monoclinic hafnium oxide, Ti_i, charge +3, spin 1/2, about C1 symmetry, nucleus: Hf with 7 O at 2.00 to 2.29 Å, 3.17 Å from the atom with the most spin
functional: PBEsol on HSE06 geometries
remark: hardly checked against measurements for such a metal; the isotropic part lacks core polarization
A_iso(¹⁷⁷Hf): 13.0 MHz
¹⁷⁷Hf anisotropic hyperfine parameter b (A∥ = a + 2b): 0.53 MHz